According to r2SCAN+rVV10, Ta3Te4 in P63/m has a spin polarization P of the electric current (P < 0 for minority spin) of 0.00 %, a square root of the Fermi-surface average of v_F² of 2.94 10⁵ m/s, a lowest intraband plasma frequency over all polarization directions of 0.63 eV, a resistivity scaling figure of merit ρ0 × λ of 40.9 10⁻¹⁶ Ω m², a ρλ along the best axis of 15.0 10⁻¹⁶ Ω m² and a resistivity–mean free path product along the least favorable axis of 306.5 10⁻¹⁶ Ω m².
According to DD-RSH-CAM, NaAlP2S6 in Fdd2 has a computed band-gap energy of 4.66 eV.
According to DFT-r2SCAN, TaMnCa2O6 in P21/m has a V/N of 11.8 Å^3/atom.
According to DFT-HSE06, MoAl2O6 in P42/mnm has a clamped-ion dielectric permittivity ε(∞) of 4.74, a frequency of the lowest-lying optic mode at the zone centre of 72 cm⁻¹ and a frequency of the highest optical mode at the Γ point (LO–TO splitting included) of 897 cm⁻¹.
At the r2SCAN+U level, VMg3O4 in P2/c shows a phonon mean free path at 50% cumulative lattice thermal conductivity at room temperature (BTE, r2SCAN+U) of 43.6 nm and a 4-phonon to total scattering rate ratio τ_4ph⁻¹/τ_tot⁻¹ for heat-carrying modes (phonon BTE, r2SCAN+U, 300 K) of 5.7 %.
According to DFT-r2SCAN, the (0001) surface plane of hexagonal MgB2 has an E_vac − EF of 3.59 eV.
At the DFT-r2SCAN level, Th2CI3 in Ibam shows a formation energy of -1.01 eV per atom.
According to r2SCAN+rVV10, the (0001) surface plane of HgNa3F6 in R3 has a surface energy σ of 0.46 J/m².
At the r2SCAN+rVV10 level, CoY2Si2 in C2/m shows a V/N of 18.7 Å^3/atom.
According to DFT-r2SCAN, BaAl2O7B2 in R32 has a V/N of 14.9 Å^3/atom.
At the r2SCAN+U+rVV10 level, Fe2Cs4O5 in C2/c shows an incompressibility of 40 GPa.
According to DFT-r2SCAN, the (001) surface plane of ZrHf4C4 in I4/m has a surface energy σ of 1.86 J/m².